According to r²SCAN, substitutional H on an O site (H_O) in low-density amorphous InGaZnO4 (4.75 g/cm³) (q = +1, H–In = 1.82 and 2.11 Å, nearest O at 2.71 Å from H) (remark: a learned potential made the glass; this method's wavenumbers just missed their lab check) has a highest hydrogen mode frequency, harmonic of 1421 1/cm and a Bader charge of H of -0.41 e.